Q: What does GGA-PBE give for Cd2PI (space group R-3m)?
A: The density of electronic states g(E) within roughly 0.2 eV on either side of the Fermi level is 0.209 states/eV per atom and the mean magnitude of the group velocity on the Fermi surface is 5.097 10⁵ m/s.

Task: estimate the DFT-LDA result for HfMo (space group P-6m2).
Answer: density of electronic states g(E) within roughly 0.2 eV on either side of the Fermi level 0.889 states/eV per atom